Calculated properties

When AuBGe30Ni26Pt5Sn [No. 6] is calculated with DFT-r2SCAN, the density is 9.32 g/cm³, the energy above competing phases is 42 meV/atom, the cohesive energy is 4.61 eV/atom and the states at Fermi level is 0.28 per eV per atom.
When C49 Ge2Ti is calculated with DFT-PBEsol, the bulk modulus is 119 GPa.